Computed values

| crystal | symmetry | theory | result |
|---|---|---|---|
| europium rhodium boride EuRh<sub>3</sub>B<sub>2</sub> | P6/mmm | r2SCAN meta-GGA | field gradient Vzz (Eu) 35.2 ×10²¹ V/m²; field gradient's asymmetry (Eu) 0.00; quadrupole coupling size (Eu) 769 MHz; highest NQR line (Eu) 231 MHz; field gradient Vzz (Rh) -1.60 ×10²¹ V/m²; field gradient's asymmetry (Rh) 0.57 |
| Y2AuO4 | I4/mmm | r2SCAN meta-GGA | interband ε2 (3 eV) 0.13; interband ε2 (5 eV) 1.8 |
| Y<sub>4</sub>PtIn<sub>12</sub> intermetallic | Im-3m | r2SCAN meta-GGA | states at Fermi level with spin-orbit coupling 0.22 per eV per atom |
| K3TiOF5 | Cm | r2SCAN meta-GGA | mean Bader charge (K) 0.90 e; mean Bader charge (Ti) 2.40 e; mean Bader charge (O) -1.10 e; mean Bader charge (F) -0.80 e |
| Br2 O1 Pu2 Se1 | Pmc2<sub>1</sub> | r2SCAN+rVV10 | hole mass within layers 9.1 m_e; hole density of states mass 9.8 m_e; effective density of valence states at 300 K 7.7e+20 per cm³; distance to the next valence band of its spin 0.00 eV; distance to the valence top of the other spin 1.75 eV |
| Pd5Cu4Al | P4/mmm | r2SCAN meta-GGA | states at the Fermi level per eV per atom of its element (Pd 4d) 0.18; states at the Fermi level per eV per atom of its element (Cu 3d) 0.15; states at the Fermi level per eV per atom of its element (Al 3p) 0.28 |
| Sr<sub>3</sub>Ga<sub>2</sub>Al<sub>4</sub> intermetallic | C2/m | r2SCAN meta-GGA | elastic constant (C11) 87.1 GPa; elastic constant (C12) 26.3 GPa; elastic constant (C13) 16.8 GPa; elastic constant (C22) 107 GPa; elastic constant (C23) 27.7 GPa; elastic constant (C33) 82.1 GPa |
| lutetium nickel boride Lu<sub>3</sub>Ni<sub>7</sub>B<sub>2</sub> | P6<sub>3</sub>/mmc | r2SCAN meta-GGA | unscreened plasma energy of free electrons 2.96 eV; least unscreened plasma energy over polarisations 2.47 eV; lowest plasmon 10.93 eV; plasmonic quality −ε1/ε2 at 633 nm 0.23; sunlight absorbed by an opaque piece 39 %; daylight through a 10 nm film 24 % |